Computed values

orthorhombic NaTiO₄B in Pnma was studied in HSE, where its calculated E_gap equals 3.56 eV.
Within r²SCAN, orthorhombic Sr₂LiGe₃ in Pnnm is found to have a calculated E_gap of 0.00 eV.
Within HSEsol, triclinic SnZnCu₂Se₃S in P1 is found to have a calculated E_gap of 1.00 eV. In experiments on Cu2ZnSn(S0.25Se0.75)4 (alloy, kesterite, I-4), the optical gap is 1.1 eV (film, solar cell absorber, S/(S+Se) ratio by EDS, external quantum efficiency).
orthorhombic Ga₂SrSe₄ in Cccm was studied in r²SCAN, where its calculated E_gap equals 2.23 eV.
tetragonal Au₂CaO₄ in I4₁/a was studied in DD-r2SCANH with spin-orbit coupling, where its calculated E_gap equals 3.36 eV.
Within HSE, rhombohedral ErOF in R-3m (remark: 4f levels left out) is found to have a calculated E_gap of 6.86 eV.
PbPo in Fm-3m was studied in HSE, where its calculated E_gap equals 0.70 eV.
SrCa2CdO4 in R-3m was studied in HSE, where its calculated E_gap equals 4.01 eV.